Computed values

[r2SCAN] CoGa2 in #123: theoretical density = 7.530 g/cm3, mean distance to the closest neighbouring atom = 2.427 Å, a = 4.082 Å, lattice constant c = 2.626 Å, mean Ga–neighbor distance (15 nearest neighbors) = 3.068 Å
[HSE06] Cs3RbMg4P4 in #107: theoretical density = 3.372 g/cm3, mean distance to the closest neighbouring atom = 2.944 Å, a = 6.368 Å, lattice constant c = 17.13 Å, mean Cs–neighbor distance (18 nearest neighbors) = 4.023 Å, mean Rb–neighbor distance (18 nearest neighbors) = 3.986 Å
[PBEsol] Pd2Cu7AlSn2 in Imm2: theoretical density = 9.327 g/cm3, mean distance to the closest neighbouring atom = 2.575 Å, a = 3.823 Å, length of lattice vector b = 11.31 Å, lattice constant c = 7.590 Å, mean Sn–neighbor distance (12 nearest neighbors) = 2.726 Å
[PBEsol] Ag4Au5Cu6 in #146: theoretical density = 12.47 g/cm3, mean distance to the closest neighbouring atom = 2.563 Å, a = 7.313 Å, lattice constant c = 15.51 Å, mean Au–neighbor distance (6 nearest neighbors) = 2.659 Å, mean Ag–neighbor distance (6 nearest neighbors) = 2.593 Å